| Crystal | System | Theory | Remark | E_f(Hf_Si) with respect to solid Hf and Si [eV] | Energy of the impurity at this site relative to the same kind of site 5.4 Å deep (negative means more stable here) [eV] |
|---|---|---|---|---|---|
| Hf substituting for one Si atom in the first atomic plane of the Si-terminated (021) surface of TiSi₂ in the C49 structure | a<c<b cell choice | BEEF-vdW on rescaled rev-vdW-DF2 geometries | the same calculation in rev-vdW-DF2 missed its lab check on pure metals; the real surface would probably be partly covered by its own adatoms; metastable, as the impurity lies lower away from the site | 0.92 | -0.42 |